Simulation summary

Within optB88-vdW//r²SCAN+rVV10, the reaction Ru(tmm)(CO)3 → Ru(tmm)(CO)2* + CO* (Ru(tmm)(CO)3 = tricarbonyl(trimethylenemethane)ruthenium) at a full inhibitor layer of octylphosphonic acid (bound by OctPO3H2 → PC8H18O3* + ½ H2; 5.0 per nm²), less one molecule per cell, on bare TiN(100) slab (1.78 nm² surface unit cell) (remark: not checked against measurements; from a constrained structure, not a true saddle; its electronic state is in doubt) is found to have an activation barrier (from the adsorbed state) of 3.54 eV.